{"formula": "α-GaN", "case": "gallium-site manganese, charge +2, 2 unpaired electrons, no free-carrier scattering, 1e20 defects/cm³", "xc": "HSE06 (partly with r2SCAN force constants) + T-matrix and Boltzmann transport", "remark": "the same calculation in r2SCAN missed its lab check on dopants that give free carriers; leaves out scattering by the defect's spin or reorientation; the change in the bonds probably reaches beyond the atoms calculated; from a small supercell, whose images affect the defect strongly", "mean phonon-defect scattering rate τ⁻¹ at 1 THz from the mass perturbation V_M alone [ns⁻¹]": 0.0019, "mean phonon-defect scattering rate τ⁻¹ at 1.5 THz from the mass perturbation V_M alone [ns⁻¹]": 0.010, "mean phonon-defect scattering rate τ⁻¹ at 2 THz from the mass perturbation V_M alone [ns⁻¹]": 0.033, "mean phonon-defect scattering rate τ⁻¹ at 3 THz from the mass perturbation V_M alone [ns⁻¹]": 0.19, "mean phonon-defect scattering rate τ⁻¹ at 4 THz from the mass perturbation V_M alone [ns⁻¹]": 0.87, "mean phonon-defect scattering rate τ⁻¹ at 6 THz from the mass perturbation V_M alone [ns⁻¹]": 6.8}
{"formula": "Ge-I", "case": "substitutional niobium atom, charge +1, Nb relaxed off the site, like an interstitial beside a vacancy, no free-carrier scattering, 1e20 defects/cm³", "xc": "r2SCAN + T-matrix and Boltzmann transport", "remark": "this method missed its lab check on dopants that give free carriers; rough, as its electronic state depends on the k-points", "mean phonon-defect scattering rate τ⁻¹ at 0.5 THz from the mass perturbation V_M alone [ns⁻¹]": 0.00086, "mean phonon-defect scattering rate τ⁻¹ at 1 THz from the mass perturbation V_M alone [ns⁻¹]": 0.016, "mean phonon-defect scattering rate τ⁻¹ at 1.5 THz from the mass perturbation V_M alone [ns⁻¹]": 0.13, "mean phonon-defect scattering rate τ⁻¹ at 2 THz from the mass perturbation V_M alone [ns⁻¹]": 1.2, "mean phonon-defect scattering rate τ⁻¹ at 3 THz from the mass perturbation V_M alone [ns⁻¹]": 2.1, "mean phonon-defect scattering rate τ⁻¹ at 4 THz from the mass perturbation V_M alone [ns⁻¹]": 0.80}